Simulation summary

crystal  space group  case  theory  remark  nearest-neighbour Sn–Al distance, charge state +1 [angstrom]  Sn off-site displacement, q = +1 [angstrom]
CuAu-ordered GaAlAs2  P-4m2, #115  substitutional Sn on the As site (Sn(As)), ordered phase of the alloy  HSE06  this charge state isn't settled  2.58  0.14